Calculated properties

[r2SCAN meta-GGA] hexagonal Ga2Yb [P6_3/mmc, hexagonal]: optical dielectric constant (real part, 633 nm) = 24, imaginary part of the relative permittivity at 633 nm = 45
[r2SCAN meta-GGA] VAsO4 [P21/c]: B_0 = 94 GPa
[r2SCAN meta-GGA] LiMg6ScO8 [P4/mmm]: mean net atomic charge of Li from Bader analysis = 0.89 e, mean net atomic charge of Mg from Bader analysis = 1.74 e, mean net atomic charge of Sc from Bader analysis = 2.06 e, mean net atomic charge of O from Bader analysis = -1.68 e
[r2SCAN meta-GGA] monoclinic Ga2ZnZr2 [C2/m, monoclinic]: d_NN(Zn–Ga) = 2.43 Å, d_NN(Zr–Ga) = 2.81 Å